Q: What does HSE03 give for the (100) surface of Mg5In (Amm2) (8.1 Å film)?
A: The E_vac − EF is 3.49 eV.